Calculated properties

| Compound | System | Functional | Remark | Mean length of the stretching bonds [Å] | Cartesian force constant between the bond's two atoms (along the bond) [eV/Å²] | Hydrogen-bond length from H to O [Å] |
|---|---|---|---|---|---|---|
| SiO₂(101) (α-cristobalite, 4.9 single silanols/nm²) | band of the O-H stretch of hydrogen-bonded OH bonded to Si (the 3rd highest in wavenumber of 3 such; one mode per cell) at the reacting site after the step O-H* + Si(nPr)(OMe)3 → O-Si(OMe)3* + C3H8, 1.6 nm² surface cell | r2SCAN+rVV10 | the product may have lower forms | 0.984 | 39.0 | 1.69 |